Simulation summary

With PBE, we obtain for Bi2AlFeO6 in R3 (remark: not the ground state) a largest spin moment on one atom of 4.147 μB. With PBEsol, we obtain for Na2MnN2 in P-3m1 a net magnetic moment of 0.48 μB per atom. Calculations on MoGeSi in Pmn21 with PET-OMat-S (machine-learned potential) yield a bulk modulus of 165 GPa. Calculations on the (100) surface plane of Ga3As2P in I-4m2 (10.0 Å slab) with r²SCAN+rVV10 yield a surface energy of 0.92 J/m². Calculations on the (100) surface of Cu2Sb in P4/nmm (10.1 Å film) with WC yield a density of states within about 0.2 eV of the Fermi level of 0.307 states/eV per atom. With PBEsol, we obtain for Hf4C3N in P4/mmm (+1.6% biaxial strain in the (001) plane) a density of states within about 0.4 eV of the Fermi level of 0.196 states/eV per atom. With PBE, we obtain for the neutral point defect Li(i) in beta-tin nitride in P6_3/m (28-atom supercell) a largest shift of a host atom of 0.586 Å. With PET-OMAD-S+D3(BJ) (machine-learned potential), we obtain for CdZn4Se3Te2 in R3m an elastic constant C44 of 17.76 GPa. Calculations on the (110) surface plane of RuCoAl2 in P4/mmm (6.2 Å slab) with r²SCAN (remark: doubtful: it includes the strain energy of another functional's geometry) yield a surface energy of 2.34 J/m². With SCAN, we obtain for the (001) surface plane of gallium bismuthide in P4/nmm (9.4 Å slab) (remark: doubtful) a density of states within about 0.2 eV of the Fermi level of 0.290 states/eV per atom. Calculations on the (010) surface plane of Ga2AlP3 in Imm2 (5.8 Å slab) with MS2 yield an electron affinity of 5.16 eV. Calculations on NiCuAl2 in P4/mmm with PBEsol yield a density of states within about 0.2 eV of the Fermi level of 0.229 states/eV per atom. With PBE, we obtain for a (110) film of W (about 11 Å thick) a work function of 4.75 eV. Calculations on YCl3 in P63/m with r²SCAN (remark: doubtful: it includes the strain energy of another functional's geometry) yield a formation energy of -2.62 eV per atom. Measurements on YCl3 (C2/m) find a formation enthalpy of -982 kJ/mol (298 K). Calculations on VMoC in I-4m2 with PBEsol yield a lattice constant a of 4.155 Å and a lattice constant c of 8.065 Å. Calculations on the (010) surface plane of TiPdSi2 in Pmc2_1 (14.3 Å slab) with r²SCAN yield a work function of 4.71 eV. With r²SCAN, we obtain for the point defect As(Si) (site 1 of 4) in W3MoSi8 in P2/m (12.5% As substitution) a lattice constant a of 4.551 Å, a lattice constant b of 4.567 Å, a lattice constant c of 7.912 Å, a mean distance from the doped site to its 10 nearest neighbours of 2.658 Å and a change in volume per atom of 2.117 %. With HSE06@PBE, we obtain for the neutral point defect O(i) in RbLaO2 in R-3m (28-atom supercell) a computed widest gap near the Fermi level of 5.004 eV and a computed gap between filled and empty levels of 5.004 eV. With SevenNet-l3i5 (machine-learned potential), we obtain for MnCoBi2Sb2 in Pm a shear modulus (Hill average) of 21.55 GPa, a Young's modulus (Hill average) of 57.94 GPa and a highest zone-centre vibration of the computed cell of 206.9 cm⁻¹. With r²SCAN, we obtain for the (110) surface plane of Heusler LiNi2Sn (10.6 Å slab) a surface energy of 1.11 J/m². Calculations on a 2D sheet of In2SeS in Pm (layer number N = 1) with HSE06 yield an ionization potential of 6.64 eV. Calculations on GaAl5N3P3 in P1 with PBEsol yield a volume of 14.8 Å³ per atom. With MACE-MPA-0+D3(BJ) (machine-learned potential), we obtain for titanium orthosilicate in I4_1md a bulk modulus of 258 GPa. With rVV10, we obtain for a sheet of PbSnSe2Te in R3m (2 layers) a density of states within about 0.2 eV of the Fermi level of 0.421 states/eV per atom. With r²SCAN, we obtain for the neutral point defect Mg(i) in Mg2Cd3Te5 in Cm (30-atom supercell) a largest shift of a host atom of 2.115 Å. Calculations on the neutral point defect Bi(Si) in Ca6BiSiN2 in Fm-3m (40-atom simulation cell, with respect to the elemental phases) with r²SCAN yield a formation energy of -2.51 eV. Calculations on a neutral Cu interstitial in SiGe in P3m1 (32-atom cell, Ge-rich) with PBEsol (remark: doubtful: it includes the strain energy of another functional's geometry) yield a formation energy of 1.24 eV. With PBEsol, we obtain for the (11-20) surface plane of MgCd2O3 in P3m1 (5.1 Å slab) an ionization potential of 5.53 eV. Calculations on a slab model of the (110) surface of YNbPd (thickness: approx. 9 Å) with PBEsol yield a work function of 3.36 eV. With r²SCAN+rVV10, we obtain for a 2D sheet of TlGaGe2Te2 in R3m (layer number N = 1) (remark: doubtful) an ionization potential of 4.65 eV. With PET-OMAD-S (machine-learned potential), we obtain for Cd2HgS2Te in P3m1 a lowest optical phonon at the zone centre (negative if imaginary) of 22.00 cm⁻¹. Calculations on Ga8As7S in Cm (near configuration) with PBEsol yield a shortest distance between the two S atoms of 4.947 Å.